[G0W0@ωB97X-D3(BJ)//ωB97X-D3(BJ)] gaseous CuCp(py), name: (cyclopentadienyl)(pyridine)copper (remark: not checked against measurements): binding energy of occupied level 13, counted from the highest, with levels of like energy grouped = 14.6 eV, binding energy of occupied level 14, counted from the highest, with levels of like energy grouped = 15.2 eV, binding energy of occupied level 15, counted from the highest, with levels of like energy grouped = 15.7 eV, binding energy of occupied level 16, counted from the highest, with levels of like energy grouped = 16.4 eV, binding energy of occupied level 17, counted from the highest, with levels of like energy grouped = 16.8 eV, binding energy of occupied level 18, counted from the highest, with levels of like energy grouped = 17.0 eV
[LDA] perovskite BaTiO3 with 2 In for Ti and 1 O vacancy in 8 formula units, lowest arrangement found, stress-free, space group P1, pseudocubic axes a ≤ b ≤ c (remark: not checked against measurements; includes local shifts around the defects): mean polar displacement Δ_Ti along a = 0.080 angstrom, site-averaged Ti polar displacement δb = 0.080 angstrom, average polar shift of Ti in the c direction = 0.032 angstrom
[r²SCAN] amorphous gallium-zinc oxide (1:5 Ga:Zn), Zn atom (with a share of the trapped electrons; neighbours O at 1.87 and 2.02 Å; nearest metal Zn at 2.44 Å; 3.09 Å from the defect) at interstitial H (charge -1; as a hydroxyl; nearest metals Zn at 2.4 Å, Zn at 2.5 Å, Zn at 2.5 Å, Zn at 2.8 Å and Zn at 3.1 Å) (remark: not checked against measurements; a learned potential made the glass; it may ionize in a larger cell; metals trap two of the electrons, and in HSE06 such forms are almost never as stable as charge +1; without the cell's charged background, about 0.2 eV higher per unit of positive charge; with the core hole its sign may differ): initial-state Zn 1s core-level shift (CLS) from the mean Zn binding energy in the defect-free film = 0.39 eV, change in the atom's initial-state Zn 1s binding energy on introducing the defect = 0.43 eV
[G0W0@ωB97X-D3(BJ)//ωB97X-D3(BJ)] gaseous NiCp(allyl), name: (allyl)(cyclopentadienyl)nickel (remark: not checked against measurements): binding energy of occupied level 13, counted from the highest, with levels of like energy grouped = 16.3 eV, binding energy of occupied level 14, counted from the highest, with levels of like energy grouped = 17.3 eV, binding energy of occupied level 15, counted from the highest, with levels of like energy grouped = 17.8 eV, binding energy of occupied level 16, counted from the highest, with levels of like energy grouped = 18.6 eV, binding energy of occupied level 17, counted from the highest, with levels of like energy grouped = 21.6 eV, binding energy of occupied level 18, counted from the highest, with levels of like energy grouped = 22.3 eV